With hybrid DFT (HSE06), we obtain for Bi substituting for Se (Bi_Se) in Ag₃NO₃Se (space group R3c, rhombohedral) (1 in every 4 substituted) (remark: doubtful) a calculated widest gap near the Fermi level of 0.945 eV.